cubic Na₄IrPt₆Ga₆ [Im3̄m]; r2SCAN meta-GGA; atomic volume 16.6 Å^3/atom
rhombohedral KCa₃Pb₃Cl₁₃ [R3]; r2SCAN meta-GGA; atomic volume 28.2 Å^3/atom